Simulation summary

| Crystal | Symmetry | System | Method | Remark | Result |
|---|---|---|---|---|---|
| 3C-SiC (F-43m) with Ga on 0.926% of the Si sites (4.5×10²⁰ cm⁻³) | - | periodic array of neutral dopants, at the undoped r2SCAN lattice, no spin-orbit coupling | TASK on r2SCAN geometries | not checked against measurements | impurity scattering potential for holes (rms matrix element times cell volume) at q = 0.48 Å⁻¹ and 0.05 eV from the valence band edge 72 eV Å³ |
| cubic platinum dialuminide | No. 225 | interstitial fluorine, most stable site, F next to 2 Al and 1 Pt, F taken from F2 gas | r2SCAN | not checked against measurements; a lower, broken-up form of the interstitial isn't counted | heat of solution without zero-point correction -1.81 eV; E_sol (with ZPE) -1.79 eV |
| gas-phase dissociation TaMe4⁻ → TaMe3⁻ + CH3 | - | - | ωB97M-V//ωB97X-D3(BJ) | not checked against measurements; a ground state's spin is unsure | energy of dissociation at 0 K 3.03 eV |
| diamond cubic elemental silicon | No. 227 | interstitial manganese complexed with a boron substitutional, charge +1, spin 5/2, about C3v symmetry, nucleus: Mn with 1 B at 2.21 Å and 9 Si at 2.48 to 2.82 Å, part of the defect and with the most spin | r2SCAN on HSE06 geometries | - | Voronoi spin population of the atom 3.823 electrons |
| first intermediate in the aqueous cleavage of the Si-N bond of Si(NH2)3-NH2 (a cluster model of silicon nitride) by water (helped by H2PO4⁻) | - | 3 further explicit waters, etchant at 1 mol/L, associative path; at this point: adduct | ωB97M-V/SMD//B3LYP-D4 | - | Wiberg bond order between the central Si and the leaving N 0.38; IAO partial charge of the central Si 1.71 e; IAO charge on the leaving N -0.77 e; Wiberg index of the Si–O bond just formed 0.54 |
| SiPh(OMe)3 adsorbed on amorphous HfO2 with 6.7 OH per nm² | - | coverage 0.42 per nm², intact | r2SCAN+rVV10 | one small patch, and a learned potential made the glass | net charge of the adsorbed species by Bader partitioning 0.00 e; shift in the local vacuum level above the surface upon adsorption -0.29 eV |
| polar orthorhombic (Pca21) HfO2 with uncompensated vacancies on 3.12% of the O sites | - | (001) film at 0% biaxial strain, Hf32O62 cell, single domain, axis 1 the long one and 3 along the polarization as counted from fluorite | PBEsol | not checked against measurements | clamped-film piezoelectric coefficient d33,f along the film normal -4.44 pm/V |
| loss of one H atom from adsorbed CH2CHCO to the Rh(111) surface, leaving CH2CCO* and H* | - | - | rev-vdW-DF2 | not checked against measurements | ΔE of reaction with adsorbates at infinite separation 0.21 eV |
| a-SiO2 with a surface OH coverage of 4.1 per nm² | - | reaction O-H* + BuCHCH2 → O-(BuCHCH2·H)* (BuCHCH2 = 1-hexene), 1.45 nm² cell, gas at 10 Pa | transition-state theory on r2SCAN+rVV10 | this method missed its lab check on sticking probabilities; a higher saddle may lie on the way; an unconfirmed saddle; an upper limit; from a constrained structure, not a true saddle; one patch of a glass that a learned potential made; the slab has a lower form | k_B T² d ln k/dT for the reaction from the adsorbed state at 250 °C 1.44 eV; log10 of the prefactor of the reaction from the adsorbed state in s⁻¹ at 250 °C 12.6; log10 of the rate constant from the adsorbed state in s⁻¹ at 250 °C -1.3; common logarithm of the rate coefficient for the reverse process (per second) at 250 °C -3.4; log10 of the site-normalized forward reaction rate in s⁻¹ at 250 °C, treating the reaction as irreversible -7.6 |
| the reaction Mo((CH3)3CN)2Cl2* → Mo(CH3C(CH2)(CH3)N)((CH3)3CN)Cl2* + H* on Mo(110) | - | - | harmonic transition-state theory on rev-vdW-DF2 | this method missed its lab check on barriers; it probably has a faster way to split | log10 of the forward rate coefficient in s⁻¹ at 200 °C 7.0; log10 of the forward rate coefficient in s⁻¹ at 300 °C 8.0; log10 of the forward rate coefficient in s⁻¹ at 400 °C 8.8; log10 of the reverse rate constant in s⁻¹ at 300 °C, per site at unit coverages 1.1; log10 of the reaction probability per incident gas molecule at 300 °C 0.0 |
| single V atom on freestanding monolayer h-BN with a single B vacancy whose 3 rim atoms are exchanged for O | - | at the transition state for passing through | r2SCAN+rVV10 | - | out-of-plane distance from the center plane of the sheet 1.53 Å; net atomic charge of V from Bader analysis 0.82 e; Hirshfeld atomic spin moment, V 3.55 μ_B; total spin moment of the cell 3 μ_B; nearest-neighbour V–O distance 1.90 Å; deformation energy of the sheet 4.93 eV |
| silicon adatom on the mixed palladium–silicon termination of Fe2P-type Pd2Si(10-10) | - | ideal cut, lowest-energy termination | r2SCAN + transition-state theory with r2SCAN vibrations | this method missed its lab check on pure metals' adatoms; the vibrations may not be converged with the k-points; the crystal distorts easily, so it may depend on the cell; may be far off, as the crystal is nearly unstable | lg D_defect (D in cm²/s, 300 °C, ⊥ [001]) -8.7; decimal logarithm of the thickness-weighted surface mass diffusivity δD in cm³/s at 100 °C, across [001], in the stoichiometric crystal -31.2; decimal logarithm of the thickness-weighted surface mass diffusivity δD in cm³/s at 300 °C, across [001], in the stoichiometric crystal -23.8; decimal logarithm of the thickness-weighted surface mass diffusivity δD in cm³/s at 400 °C, across [001], in the stoichiometric crystal -21.8 |